Compound & Case & Functional & Remark & Result \\
\hline
amorphous InGaZnO$_4$ with a low mass density of 4.75 g cm⁻³ & O atom (neighbours In at 2.01 Å (which has 5 O), In at 2.09 Å (6 O), In at 2.11 Å (6 O)), quenched structure 6, no defects & LAK ΔSCF on r²SCAN geometries & not checked against measurements; a learned potential made the glass & core-level O 1s binding-energy shift (relative to its element's mean in the defect-free film) -0.12 eV \\
gallium nitride (GaN) & O–F complex (O$_\text{N}$–F$_\text{i}$), charge 0, atom: O with 3 Ga at 1.86 to 1.96 Å and 1 F at 2.22 Å, part of the defect & PBEsol ΔSCF on r²SCAN geometries & such values missed their lab check & core-level O 1s binding-energy shift (relative to O on N's site at charge +1) -1.43 eV \\
bare CoSi2(111), ending in a Si-Co-Si trilayer & O atom (bonded to O, and to Si and Co of the surface; one of 2 alike) of intact adsorbed O3, coverage 0.91 per nm² & RPBE ΔSCF on r²SCAN+rVV10 geometries & not checked against measurements; at best metastable, as a reacted form is lower & core-level O 1s binding-energy shift (relative to O bonded to O in gaseous O3, after adding the adsorbate-free surface's work function) -4.76 eV \\
a-ZrO$_2$/a-Al$_2$O$_3$ stack & O atom (bonded to 4 Al at 1.80 to 2.04 Å; 4.4 Å from the defect's centre; 4.1 Å into the amorphous Al2O3 from the interface) at an O vacancy (charge +2; 3.1 Å into the amorphous Al2O3 from the interface) in a stack & r²SCAN ΔSCF on HSE06 geometries & atoms' shifts narrowly missed their lab check; one small model of the interface; includes a wider rearrangement of the stack; atoms move off their sites; the defect has rebonded away from its first site; not converged with the cell's size & core-level O 1s binding-energy shift (relative to the same atom without the defect) 1.08 eV \\